First-principles data

According to r2SCAN+SOC, the (100) surface of Sc3Pt2Al [Immm] (7.1 Å film) (remark: doubtful: it includes the strain energy of another functional's geometry) has a specific surface energy of 1.48 J/m2.
At the DFT-PBEsol level, Al substituting for Sn (site 1 of 3) in Ba2AgIn3Sn4 [C222] (1 in 12) shows a density of electronic states g(E) within roughly 0.4 eV on either side of the Fermi level of 0.359 states/eV per atom.